## Ti8O2N3 (space group C2/m)
r2SCAN results
unscreened intraband plasma energy: 2.60 eV
smallest principal Drude plasma energy ħω_p: 2.26 eV
lowest-energy plasmon: 14.29 eV
plasmonic quality factor −ε_1/ε_2 at 633 nm: 0.18
solar absorptance of an opaque sample: 39 %
fraction of daylight transmitted by a 10-nm-thick film: 20 %

## V4Mn2MgO12 (space group C2, No. 5)
HSE06 results
theoretical bandgap energy: 2.3 eV

## Al6AuCuTh2 (space group P4mm, No. 99)
r2SCAN results
ρ × λ (worst axis): 28.2 ×10⁻¹⁶ Ω m²

## CuAmOSe (space group P4/nmm)
r2SCAN results
imaginary part of the interband dielectric function at 3 eV: 6.1
imaginary part of the interband dielectric function at 5 eV: 5.0

## Tl2SeCl6 (space group Fm-3m)
HSE06 results
theoretical bandgap energy: 3.0 eV

## Ni2FeNbO6 (space group R3)
r²SCAN+U results
total magnetic moment per atom: 0.0 μ_B/atom

## Al3Pt4Y2 (space group Cmce, No. 64)
r2SCAN results
spectral width of the indefinite-permittivity range: 0.00 eV
mean imaginary part of the interband dielectric function from 800 to 2500 nm: 40

## BaLi4N2 (space group I4_1/amd, No. 141)
r2SCAN results
N quadrupolar coupling magnitude: 0.535 MHz
highest-frequency N NQR line: 0.532 MHz